{"formula": "tetragonal GePb₂C₂Sn", "sg": "I-4m2, #119", "xc": "LDA", "D(E) averaged from about 0.2 eV below to about 0.2 eV above EF [states/eV per atom]": 0.407}
{"formula": "chalcopyrite AlAgSe₂", "xc": "r2SCAN", "remark": "without LO-TO splitting", "ω_max(Γ) [cm⁻¹]": 360}
{"formula": "trigonal PdBaPO₆", "sg": "P312, #149", "xc": "HSE06", "E_f [eV per atom]": -1.52}
{"formula": "tetragonal MnAgCuSbS₄", "sg": "I-4, #82", "xc": "PBEsol", "average volume per atom [Å³ per atom]": 21.2}
{"formula": "Zn2Sn2P3As", "sg": "C2", "xc": "r2SCAN", "Debye temperature ΘD from the average sound velocity [K]": 341.3}
{"formula": "cubic ordered MgS₀.₂₅Se₀.₇₅", "sg": "Pm-3m, #221", "case": "-1.6% [110] uniaxial strain", "xc": "mBJ", "theoretical VBM–CBM gap [eV]": 2.85}
{"formula": "monoclinic Si₂SeO₃", "sg": "C2, #5", "xc": "r2SCAN", "E_f [eV per atom]": -2.33}
{"formula": "CuPt4Al5", "sg": "P4/m", "xc": "PBEsol", "E_f [eV per atom]": -0.82}